According to HSE06 on r²SCAN+rVV10 geometries, antipolar o-Hf$_{0.5}$Zr$_{0.5}$O$_{2}$ (Pbca) with 6.25% Ga cation substitution compensated by 1.56% vacancies on the O sublattice (in-plane lattice fixed to the polar phase's (111) plane at +3% biaxial strain, most stable orientation of this phase, one Hf$_{15}$Zr$_{15}$Ga$_{2}$O$_{63}$ special quasirandom structure) (remark: not checked against measurements) has an energy relative to the monoclinic film of 48.7 meV per formula unit.

At the r²SCAN+rVV10 level, Hf$_{0.5}$Zr$_{0.5}$O$_{2}$, tetragonal, S.G. P42/nmc, 6.25% of cation sites occupied by Ge (in-plane lattice fixed to the polar phase's (111) plane at +3% biaxial strain, most stable orientation of this phase, one Hf$_{15}$Zr$_{15}$Ge$_{2}$O$_{64}$ special quasirandom structure) (remark: this method missed its lab check; the tetragonal cell is distorted, and is tetragonal only on average) shows an energy relative to the monoclinic film of 5.1 meV per formula unit.